Computed values

| crystal | symmetry | case | functional | result | lab value |
|---|---|---|---|---|---|
| Ba3MgCd5As6 | Pnma | - | HSE06+D3 | calculated band gap 1.20 eV | - |
| GaSnNbO6 | Pna21 | - | hybrid DFT (HSE06) | formation enthalpy -2.15 eV atom⁻¹ | - |
| Sr9Pb3Cu6Sn6Sb2Se32 | R3 | - | DFT (r2SCAN) | modulus of rigidity 16 GPa; elastic modulus 43 GPa | - |
| BeB2S4 | I-4 | - | DFT (r2SCAN) | average volume per atom 14.2 A^3/atom | - |
| ZnSi2S | Pmm2 | temperature: 300 | Boltzmann equation in PET-MAD, on a structure that the potential relaxed and DFT didn't | mean lattice thermal conductivity κ_L at 300 K (BTE, machine learning potential) 15.35 W m-1 K-1; Tr(κ_L)/3 of the isotope-pure crystal at 300 K from the phonon Boltzmann equation with an ML interatomic potential 16.10 W m-1 K-1; mean relative phonon linewidth at 300 K (BTE, machine-learning potential) 1.06 %; relative coherence contribution to the lattice thermal conductivity at 300 K (BTE, machine-learned potential) 2.08 %; fraction of the scattering of heat-carrying phonons arising from four-phonon (4ph) processes at 300 K in a Boltzmann transport calculation with a machine learning interatomic potential (MLIP) 10.8 %; cutoff MFP giving half of the total lattice thermal conductivity at 300 K by the BTE with a machine-learned force field 144.7 nm | - |
| AlBO3 | Cmcm | - | DFT (r2SCAN) | ε_elec from r2SCAN 2.98 | - |
| stannite-type CuZn2GaSe4 | - | - | DFT (r2SCAN) | bulk elastic modulus 67 GPa | - |
| Ca4GeSi3N8 | P-4 | - | DFT (r2SCAN) | theoretical density 3.63 g/cc; E_hull (compound itself excluded from the hull) 20 meV per atom; energy of cohesion 5.30 eV atom⁻¹ | - |
| Al2GeTe | I-42d | temperature: 300, mass of: Ge, mass: 127.6 | Boltzmann equation in r2SCAN+rVV10, with Ge's mass set to 127.6 | Tr(κ_ph)/3 at T = 300 K from the phonon Boltzmann equation at the r2SCAN level, with one atomic species assigned a different mass 21.23 W m-1 K-1; largest eigenvalue of κ_lat (r2SCAN, phonon BTE, T = 300 K, one element's mass altered) 21.75 W m-1 K-1; lowest directional κ_L at 300 K (r2SCAN, phonon BTE, mass of one element altered) 20.19 W m-1 K-1; κ_L,max/κ_L,min at 300 K (r²SCAN, BTE, mass of one element modified) 1.08; κ_lat (avg., isotopically pure, 300 K, r2SCAN-BTE, mass of one element modified) 23.08 W m-1 K-1; mean fractional linewidth ⟨Γ/ω⟩ at T = 300 K from the phonon BTE (r2SCAN, one element assigned a different mass) 0.58 % | - |
| CuP2 | P21/c | - | DFT (r2SCAN) | theoretical density 4.35 g/cc; E_hull (compound itself excluded from the hull) -23 meV per atom; energy of cohesion 3.73 eV atom⁻¹ | density = 4.2 g/cm³ (CuP2 type, 298 K) |
| Cu3AuO2 | R-3m | - | r2SCAN+U | theoretical density 8.26 g/cc; E_hull (compound itself excluded from the hull) 109 meV per atom | - |
| Mo3Sb4AsTe2 | I4/mmm | - | r2SCAN+rVV10 | bulk elastic modulus 124 GPa | - |